First-principles data

| Formula | Case | Method | Remark | Infrared intensity (per cell, summed over both in-plane directions) [km/mol] |
|---|---|---|---|---|
| hydroxylated α-cristobalite SiO2(101) (single silanols, 4.9 OH/nm²) | band of the rock of CH3 bonded to O (6 modes per cell) at the reacting site before the step O-Hf(OMe)3* → O-HfH(OMe)2* + H2C=O (earlier: Hf(OMe)4 monomer binds at O-H and loses OMe as MeOH), 1.6 nm² cell | GGA-PBEsol | not checked against measurements; rough, from few k-points | 66 |